Calculated properties

crystal  symmetry  case  functional  remark  result
W15Pd  R-3m  near configuration  DFT-r2SCAN  -  density of states within about 0.4 eV of the Fermi energy 0.495 states/eV per atom
AlTi4C3  P63/mmc  substitutional Ni impurity at the Al site, 25% Ni substitution  DFT-HSE06  -  density of states within about 0.4 eV of the Fermi energy 0.230 states/eV per atom
ScCaSb  P4/nmm  neutral native Sb interstitial, 24-atom host supercell  DFT-HSE06  -  density of states within about 0.4 eV of the Fermi energy 0.556 states/eV per atom
Mo6BaTe8  R-3  -  DFT-PBEsol  doubtful: the average over energy may be far from the value at the Fermi level itself, and can even change the other way  density of states within about 0.4 eV of the Fermi energy 0.330 states/eV per atom
La2PTe  R-3m  neutral P vacancy, 28-atom host supercell  DFT-HSE06  -  density of states within about 0.4 eV of the Fermi energy 0.372 states/eV per atom
Al9WNbTi  Cm  -  DFT-r2SCAN  -  density of states within about 0.4 eV of the Fermi energy 0.216 states/eV per atom
HfZr2Zn3  P4/mmm  neutral Zr-on-Hf antisite, 24-atom cell  DFT (LDA)  -  density of states within about 0.4 eV of the Fermi energy 0.516 states/eV per atom
BaCoO2  P3121  neutral H interstitial, 36-atom cell  DFT-PBEsol  -  density of states within about 0.4 eV of the Fermi energy 0.557 states/eV per atom; spin polarisation of the electronic states near the Fermi level -83.17 %; total magnetic moment per cell 26 μ_B; largest local magnetic moment (spin contribution) 2.344 μ_B
CoRu10Mo  R-3  -  AM05  -  density of states within about 0.4 eV of the Fermi energy 1.124 states/eV per atom
Mo5Nb3  Im-3m  neutral Mo vacancy (next to 2 Mo and 6 Nb), 32-atom host supercell  DFT-HSE06  -  density of states within about 0.4 eV of the Fermi energy 0.561 states/eV per atom
Zn4AuAgTi2  P4/mmm  -  DFT-PBEsol  -  density of states within about 0.4 eV of the Fermi energy 0.893 states/eV per atom
pseudolyonsite (copper(II) orthovanadate)  -  substitutional Ag impurity at the Cu site (site 2 of 2), 1-in-6 replacement  DFT-PBEsol  not the ground state; doubtful: the moment doesn't fit the electron count, so bands are partly filled on this k-mesh  density of states within about 0.4 eV of the Fermi energy 0.282 states/eV per atom; spin polarisation of the electronic states near the Fermi level -14.84 %; total magnetic moment per cell 3.859 μ_B; largest local magnetic moment (spin contribution) 0.555 μ_B
SnSi3C2Ge2  P3m1  neutral Ge-on-Si antisite (site 1 of 6), 48-atom cell  DFT-PBEsol  -  density of states within about 0.4 eV of the Fermi energy 0.145 states/eV per atom
SnAg2  P-62m  -  DFT-r2SCAN  -  density of states within about 0.4 eV of the Fermi energy 0.297 states/eV per atom
ZnTi4  I4/mmm  -  AM05  -  density of states within about 0.4 eV of the Fermi energy 1.274 states/eV per atom
nickeline (NiAs)  P63/mmc  neutral As-on-Ni antisite, 32-atom cell  DFT-r2SCAN  -  density of states within about 0.4 eV of the Fermi energy 0.495 states/eV per atom
ordered Ge1.5Si1.5C2  C2  substitutional Sb impurity at the Si site (site 3 of 3), 1-in-15 replacement  GFN1-xTB (tight binding)  -  density of states within about 0.4 eV of the Fermi energy 0.085 states/eV per atom
GaFe5  C2/m  -  DFT (LDA)  -  density of states within about 0.4 eV of the Fermi energy 0.772 states/eV per atom; spin polarisation of the electronic states near the Fermi level -5.07 %; largest local magnetic moment (spin contribution) 2.303 μ_B
Zr4AlGe7  C2  neutral Ge vacancy (site 3 of 5), 48-atom cell  HSE12s  -  density of states within about 0.4 eV of the Fermi energy 0.234 states/eV per atom
Ru3TaSi2  P4/mmm  neutral Ta-on-Ru antisite (14-fold site), 24-atom host supercell  DFT-HSE06  -  density of states within about 0.4 eV of the Fermi energy 0.454 states/eV per atom
Pd2PtRu3Si3  Pm  neutral Si-on-Pd antisite (3-fold site), 36-atom host supercell  rev-vdW-DF2  doubtful: the cell, or its vacuum, may be too small for this result  density of states within about 0.4 eV of the Fermi energy 0.659 states/eV per atom
ordered Ba0.5Ca1.5CoNaN  Fmmm  -  AM05  -  density of states within about 0.4 eV of the Fermi energy 0.563 states/eV per atom
Ir4ZrMg3  Im-3m  neutral Mg vacancy, 32-atom host supercell  DFT-PBEsol  doubtful: the average over energy may be far from the value at the Fermi level itself, and can even change the other way  density of states within about 0.4 eV of the Fermi energy 0.515 states/eV per atom
InCu2BaS4  I-42m  -  DFT-HSE06  doubtful: the average over energy may be far from the value at the Fermi level itself, and can even change the other way  density of states within about 0.4 eV of the Fermi energy 0.282 states/eV per atom